InGaAl₂Sb₄ in I4̄2m
functional: DFT-LDA
B_0: 54 GPa